Q: What does r²SCAN+rVV10 give for Cs₃BaGe₂Cl₉ (space group P3̄m1, no. 164)?
A: The VB1–VB2 splitting is 2.07 eV.

Q: What does DFT-r2SCAN give for La₂AuS₄ (space group P2₁/c, no. 14)?
A: The VB1–VB2 splitting is 0.00 eV.